At the r2SCAN+rVV10 level, AgHgAsO4 (Fdd2) shows a net magnetization of 0.00 μB per atom. At the rev-vdW-DF2 level, Pb2Se3 (P-3m1) shows a net magnetization of 0.00 μB per atom. According to DFT-r2SCAN, Hf2MoPd (P4/mmm) has a net magnetization of 0.00 μB per atom. According to rev-vdW-DF2, Cu3HfTe4 (P-43m) has a net magnetization of 0.00 μB per atom. At the DFT-r2SCAN level, ZnSO4 (Pnma) shows a net magnetization of 0.00 μB per atom. According to DFT-r2SCAN, VBO4 (I-4) has a net magnetization of 0.00 μB per atom. According to DFT-PBEsol, YTiNi (P4/nmm) has a net magnetization of 0.00 μB per atom. At the DFT-HSE06 level, AgZnInTe3 (Cm) shows a net magnetization of 0.00 μB per atom. According to DFT-r2SCAN, Hf2GeSi3 (C222_1) has a net magnetization of 0.00 μB per atom. At the DFT-r2SCAN level, NaTbO2 (I4_1/amd) (remark: 4f moments left out) shows a net magnetization of 0.00 μB per atom. At the r2SCANh level, AgCu2SbS4 (I-42m) shows a net magnetization of 0.00 μB per atom. According to r2SCAN+rVV10, AgIn2AsTe2 (I-4m2) has a net magnetization of 0.00 μB per atom.